Simulation summary

ZrAg2S3 [C2/m]; r2SCAN shifted to the HSE06 gap; refractive index extrapolated to infinite wavelength: 2.78; high-frequency dielectric constant: 7.74; 589 nm refractive index: 3.16; Δn (long-wavelength limit): 0.109; optical anisotropy Δn (589 nm): 0.235; direct-transition absorption onset at α = 1 × 10⁴ cm⁻¹: 1.87 eV